DFT results

near-interface Si dangling bond with three O neighbours in SiO2/Si(001) (model 3), 3.6 Å into the amorphous SiO2 from interface 2
functional: HISS
remark: one site in one model; one charge is only metastable; the same calculation in HSE06 missed its lab check
0/-1 trap level above the silicon valence band edge: 2.27 eV